Task: estimate the r2SCAN meta-GGA result for a silicon atom occupying a zirconium lattice site adjacent to a chlorine atom occupying an oxygen lattice site in baddeleyite (zirconia) (charge -1, on the O site with 3 Zr at 2.05 to 2.16 Å, atom: Zr with 6 O at 2.09 to 2.33 Å and 1 Cl at 2.76 Å, 2.8 Å from the defect).
Answer: ground-state Bader charge of Zr 2.54 e and Bader charge difference Δq of Zr (defective minus pristine crystal) -0.12 e

Task: estimate the r2SCAN meta-GGA result for Al on Sc's site next to Zr on Sc's site in cubic Sc2O3 (Ia-3) (charge +1, on the Sc site with 6 O at 2.12 Å and the Sc site with 6 O at 2.08 to 2.16 Å, atom: Zr with 6 O at 2.06 to 2.16 Å, part of the defect).
Answer: ground-state Bader charge of Zr 2.61 e

Q: What does r2SCAN meta-GGA give for N on O's site next to a vacancy of O in ZrSiO4 (I41/amd) (charge -1)?
A: The Q_Zr (Bader, single atom at r = 1.7 Å from the defect centre) is 2.58 e, the Q_Zr (Bader, single atom at r = 1.8 Å from the defect centre) is 2.59 e, the Q_Si (Bader, single atom at r = 2.5 Å from the defect centre) is 1.90 e, the 4-atom average of the O net atomic charge (Bader) at 2.7 Å from the defect center is -1.50 e, the Q_Si (Bader, single atom at r = 2.8 Å from the defect centre) is 3.14 e and the Q_O (Bader, single atom at r = 3.0 Å from the defect centre) is -1.50 e.